Computed values

Cm2(CN2)NCl (Cmmm)
functional: DFT-r2SCAN
net moment: 0.00 μB per formula unit

Li3CmTe3 (R-3)
functional: r2SCAN+rVV10
net moment: 0.00 μB per formula unit

AmCm3V4O16 (C222)
functional: DFT-r2SCAN
net moment: 1 μB per formula unit
magnetisation: 0.034 T

YbCmTe3 (Cmcm)
functional: r2SCAN+rVV10
net moment: 6.33 μB per formula unit
magnetisation: 0.46 T
spin polarisation at Fermi level: 65 %

CmSbSe (P4/nmm)
functional: r2SCAN+rVV10
net moment: 0.00 μB per formula unit

CmBr4 (P-1)
functional: r2SCAN+rVV10
net moment: 0.00 μB per formula unit

PbCuCmSe3 (Cmcm)
functional: r2SCAN+rVV10
net moment: 0.00 μB per formula unit

Sr2BiCmO6 (P21/c)
functional: DFT-r2SCAN
net moment: 0.00 μB per formula unit

Ba5CmO6 (C2/m)
functional: DFT-r2SCAN
net moment: 0.00 μB per formula unit

K3SrCm2O6 (C2/m)
functional: DFT-r2SCAN
net moment: 0.00 μB per formula unit

FrCm2F8 (C2/m)
functional: DFT-r2SCAN
net moment: 13 μB per formula unit
magnetisation: 0.84 T
spin polarisation at Fermi level: 100 %

BaCoCm2O5 (Immm)
functional: r2SCAN+U
net moment: 0.00 μB per formula unit